Simulation summary

formula  space group  functional  remark  result
BeSi2O5  Ccc2  DFT-HSE06  -  theoretical smallest valence-to-conduction band separation at the same k-point 8.09 eV
Mo3CoP4  Pmn21  r²SCAN+rVV10  -  mass density 7.17 g/cm³; decomposition energy (negative if stable) 14 meV/atom; cohesive energy 5.32 eV/atom; density of states at the Fermi level 0.39 per eV per atom
H4 Pd1 Sc5  P4/mmm  DFT-r2SCAN  -  K0 81 GPa
Dy2Mn3Si  R-3m  DFT-r2SCAN  4f moments left out  site magnetic moment (max.) 3.70 μ_B; magnetization 0.00 T; magnitude of the spin polarization at the Fermi level 0.00 %; FM stabilisation energy against the most favourable competing order -109 meV per magnetic atom